According to r2SCAN+rVV10 with HSE06 band edges, a film of cubic CsPbBr3 (100) on hexagonal AlN (10-10) has a VBO (CsPbBr3 − AlN) of 1.67 eV and a CBO (CsPbBr3 − AlN) of -2.95 eV. At the r2SCAN+rVV10 level, tetragonal BaSe3 (100) on zinc-blende ZnTe (110), fit 3 shows an ideal work of separation of 0.295 J/m², a shortest interatomic distance across the interface of 2.46 Å and an interfacial dipole shift of -0.152 eV.